First-principles data

A sheet of Pb5S2I6 (C2/m) (3 layers) was studied in r2SCAN+rVV10, where its conduction-band effective mass equals 0.41 mₑ.
a (11-20)-oriented AlYCO surface (P6_3mc, no. 186) (5.1 Å film) was studied in MACE-MPA-0 (machine-learned potential), where its surface energy per unit area equals 1.64 J/m2.
a (110)-oriented GaNi4Pt4 surface (I4/mmm, no. 139) (11.1 Å film) was studied in r2SCAN, where its mean density of states in a window of roughly ±0.2 eV centred on EF equals 0.829 states/eV per atom, its spin polarisation of the electronic states near the Fermi level equals -53.42 % and its largest atomic spin magnetic moment equals 0.899 μB.
Within HSE06, Ir6Hf2B (Fm-3m, no. 225) is found to have a formation energy per atom of -1.05 eV per atom.
Within r2SCAN, a (10-10)-oriented Mo2W3Nb4 surface (P-3m1, no. 164) (15.6 Å film) is found to have a mean density of states in a window of roughly ±0.2 eV centred on EF of 0.736 states/eV per atom.
WMoRh2O10 (Pmm2, no. 25) was studied in AM05 (remark: doubtful), where its total magnetic moment per atom equals 0.05 μB/atom.
Mo2CSi (P-6m2, no. 187) was studied in PBEsol, where its mean density of states in a window of roughly ±0.4 eV centred on EF equals 0.494 states/eV per atom.
Within MACE-MPA-0 (machine-learned potential), Bi3Sr8SbO2 (Amm2, no. 38) is found to have a formation energy per atom of -1.54 eV per atom.